Computed values

crystal	space group	system	theory	remark	activation energy for diffusion including the vacancy formation energy relative to bulk aluminum [eV]
V2AlC	P63/mmc	Mo migration by the vacancy mechanism, on Al's site, paired with a vacancy of Al	RPBE on r²SCAN geometries	the same calculation in r2SCAN missed its lab check; diffusion in real samples may be far faster	3.87